First-principles data

r2SCAN meta-GGA predicts that tetragonal Mg2IrCu [P4/mmm] has a field gradient Vzz (Mg) of 0.43 ×10²¹ V/m², a field gradient's asymmetry (Mg) of 0.00, a quadrupole coupling size (Mg) of 2.05 MHz, a highest NQR line (Mg) of 0.616 MHz, a field gradient Vzz (Cu) of -3.30 ×10²¹ V/m² and a field gradient's asymmetry (Cu) of 0.00.